{"formula": "LaLuTa₂S₈", "sg": "Cm, no. 8", "case": "at the lattice parameters of LaScTa₂S₈", "xc": "GGA-PBE", "mean distance to the nearest neighbour [Å]": 2.428, "mean distance from the Lu site to its 5 nearest neighbours [Å]": 2.599}
{"formula": "GaAlSb₂", "sg": "R3m, no. 160", "case": "(0001)-plane biaxial strain: +2%, cell clamped out of plane", "xc": "GGA-PBEsol", "mean distance to the nearest neighbour [Å]": 2.682, "shortest distance from Ga to its first shell of neighbours [Å]": 2.673, "longest distance from Ga to its first shell of neighbours [Å]": 2.698}
{"formula": "RbTi₂PCl₆", "sg": "P4/mmm, no. 123", "case": "at the lattice parameters of RbZr₂PCl₆", "xc": "GGA-PBEsol", "mean distance to the nearest neighbour [Å]": 2.671, "mean distance from the Ti site to its 6 nearest neighbours [Å]": 2.500}
{"formula": "Pd₂NiGe₂Si", "sg": "P4̄m2, no. 115", "case": "(001)-plane biaxial strain: -3.6%, cell clamped out of plane", "xc": "GGA-PBEsol", "mean distance to the nearest neighbour [Å]": 2.423, "shortest distance from Ge to its first shell of neighbours [Å]": 2.494, "longest distance from Ge to its first shell of neighbours [Å]": 2.848}
{"formula": "HgZn₃S₄", "sg": "P3m1, no. 156", "case": "[11̄00], [112̄0] shear strain component = +3.38%", "xc": "r²SCAN", "mean distance to the nearest neighbour [Å]": 2.352, "shortest distance from Zn to its first shell of neighbours [Å]": 2.313, "longest distance from Zn to its first shell of neighbours [Å]": 2.376}
{"formula": "HfZr₂TiO₈", "sg": "Pm, no. 6", "case": "(100)-plane biaxial strain: -2.25%, cell clamped out of plane", "xc": "GGA-PBEsol", "mean distance to the nearest neighbour [Å]": 2.006, "shortest distance from Ti to its first shell of neighbours [Å]": 1.928, "longest distance from Ti to its first shell of neighbours [Å]": 2.244}
{"formula": "potassium hexachlorostannate(IV) (K₂SnCl₆)", "sg": "P4/mnc, no. 128", "case": "at the lattice parameters of K₂SnBr₆", "xc": "GGA-PBE", "mean distance to the nearest neighbour [Å]": 2.689, "mean distance from the Cl site to its first shell of neighbours [Å]": 2.484}
{"formula": "NaCrSe2", "sg": "R-3m", "case": "+4.5% shear strain between [0001] and [1-100]", "xc": "GGA-PBEsol", "mean distance to the nearest neighbour [Å]": 2.600, "shortest distance from Na to its first shell of neighbours [Å]": 2.858, "longest distance from Na to its first shell of neighbours [Å]": 3.005}